Computed values

crystal; space group; case; functional; work function [eV]
CsLaCuTe3; Cmcm; (100) surface; r²SCAN+rVV10; 4.34